DFT results

With r2SCANh, we obtain for Ga$_6$O$_9$S$_2$Sr$_2$ [R32] a formation energy of -2.14 eV atom⁻¹.
With r2SCAN+rVV10, we obtain for AlSn2Bi [P3m1] a formation energy of 0.06 eV atom⁻¹.
Calculations on CoI$_7$TiY [P$\bar{1}$] with r2SCAN+U+rVV10 yield a formation energy of -1.00 eV atom⁻¹.
Calculations on orthorhombic BaSi$_2$ [Pnma] with LAK yield a formation energy of -0.37 eV atom⁻¹. When it is measured, the formation enthalpy is -36.6 kcal/mol (298 K).
With r²SCAN, we obtain for CaGeMnO$_6$Sr [Pc] a formation energy of -2.52 eV atom⁻¹.
With r2SCAN+rVV10, we obtain for Au$_3$S$_3$Y [P6$_3$/mmc] a formation energy of -0.68 eV atom⁻¹.
Calculations on Sc2Se3 [P-31m] with r2SCAN+rVV10 yield a formation energy of -1.93 eV atom⁻¹.
With r2SCAN+U, we obtain for InIrO$_5$Ti [P2$_1$2$_1$2$_1$] a formation energy of -2.03 eV atom⁻¹.
Calculations on BiLaO$_5$Ru [P$\bar{1}$] with r2SCAN+rVV10 yield a formation energy of -2.08 eV atom⁻¹.
With r²SCAN, we obtain for Mg$_4$N$_4$Si [Pbca] a formation energy of -1.07 eV atom⁻¹.
With r²SCAN, we obtain for Fe$_2$S$_4$Zn [Pc] a formation energy of -0.62 eV atom⁻¹.
With HSE, we obtain for KO$_3$Ru [R$\bar{3}$] a formation energy of -1.23 eV atom⁻¹.
With r²SCAN, we obtain for Ge$_5$Hf [Cmcm] (NM calculation) a formation energy of -0.09 eV atom⁻¹.
With r²SCAN, we obtain for B$_{18}$HfMnTi$_7$ [P6mm] a formation energy of -1.02 eV atom⁻¹.
Calculations on CuNb2Br2F12 [P-1] with rev-vdW-DF2 yield a formation energy of -2.52 eV atom⁻¹.
Calculations on Ca$_2$CuN$_2$Ni [P4$_2$/mnm] with r²SCAN yield a formation energy of -0.69 eV atom⁻¹.
With r²SCAN, we obtain for FeGaGeMoRu$_3$Ti [P4/nmm] a formation energy of -0.35 eV atom⁻¹.
Calculations on AlCo$_5$Si$_2$ [P4/mmm] with r²SCAN yield a formation energy of -0.37 eV atom⁻¹.
Calculations on Bi$_2$Ru$_2$SiSr [P4mm] with r²SCAN yield a formation energy of -0.26 eV atom⁻¹.
With vdW-DF-cx, we obtain for BaSSbSe$_2$ [P2$_1$/c] a formation energy of -1.06 eV atom⁻¹.
With r²SCAN, we obtain for jagüéite (Cu$_2$Pd$_3$Se$_4$) a formation energy of -0.29 eV atom⁻¹.
With r²SCAN, we obtain for CuMn$_4$ [I4/mmm] a formation energy of -0.05 eV atom⁻¹.
With r2SCAN+rVV10, we obtain for P$_3$Sc$_2$Y$_2$Zr [P2$_1$2$_1$2$_1$] a formation energy of -1.34 eV atom⁻¹.
Calculations on MnNV [P4/nmm] with r²SCAN yield a formation energy of -0.84 eV atom⁻¹.
Calculations on Bi2IrSe5 [C2/m] with r2SCAN+rVV10 yield a formation energy of -0.28 eV atom⁻¹.
With r²SCAN, we obtain for BaSc$_2$Sn$_3$ [Pmma] a formation energy of -0.46 eV atom⁻¹.
With r2SCAN+rVV10, we obtain for O$_3$SScTa [P$\bar{1}$] a formation energy of -2.98 eV atom⁻¹.
Calculations on MgRh [P2$_1$] (NM calculation) with r²SCAN yield a formation energy of -0.33 eV atom⁻¹.
Calculations on MnO$_5$PTi [C2/c] with r2SCAN+U yield a formation energy of -2.69 eV atom⁻¹.
With r²SCAN, we obtain for MgSc$_3$Si [P4/nmm] a formation energy of -0.30 eV atom⁻¹.
With r2SCAN+U, we obtain for AlFeO$_3$ [C2/m] a formation energy of -2.50 eV atom⁻¹.
With r2SCAN+U, we obtain for FeGaMoO6 [P-6m2] a formation energy of -1.82 eV atom⁻¹.